First-principles data

At the r²SCAN level, L10 TiGa (P4/mmm) shows a rigidity modulus of 81 GPa and an elastic modulus (E) of 201 GPa.
At the r²SCAN level, orthorhombic SrPdAu (Imma) shows a theoretical bandgap energy of 0.0 eV.
According to r²SCAN, orthorhombic HfZrC (Imma) has a crystal density of 9.20 g/cm³, an energy above the convex hull of competing phases of 11 meV/atom, an atomization energy per atom of 7.31 eV per atom and a N(E$_F$) of 0.31 per eV per atom.
At the derived from displacements and Berry phases for the dielectric response (r²SCAN+U) level, triclinic Cu$_3$MgV$_4$O$_{14}$ (P1) shows an ω$_{min}$ of the polar optical modes of 86 cm-1.
At the HSE level, tetragonal Ag$_2$AlBSe$_4$ (I$\bar{4}$) shows a theoretical bandgap energy of 2.4 eV.
At the HSEsol level, orthorhombic Lu$_2$Te$_3$ (Fddd) shows a formation energy per atom of -1.6 eV per atom.
At the r²SCAN+rVV10 level, monoclinic Mg$_2$RuSi$_2$ (C2/m) shows a magnetization M of 0.0 Bohr magnetons per atom.
At the r²SCAN level, the (11-23) surface of Ti3W13 (R-3m) shows a specific surface energy of 3.5 J/m2.